Simulation summary

Within r2SCAN, orthorhombic PdSc [Pnma, orthorhombic] is found to have a G-modulus of 32.7 GPa, a tensile modulus of 89.2 GPa, a Poisson's ratio ν of 0.36, a ρ_calc of 6.80 g cm⁻³, a hydrostatic bulk modulus of 104 GPa and a universal anisotropy factor AU of 0.44.

trigonal CoMg2BaH8 [P-3m1, trigonal] was studied in r2SCAN, where its occupation n_5p per Ba atom equals 6.0, its barycentre of the filled part of the Ba 5p band referenced to the Fermi energy equals -14.34 eV, its occupation n_3d per Co atom equals 8.1, its barycentre of the filled part of the Co 3d band referenced to the Fermi energy equals -3.76 eV, its occupation n_1s per H atom equals 1.5 and its barycentre of the filled part of the H 1s band referenced to the Fermi energy equals -5.70 eV.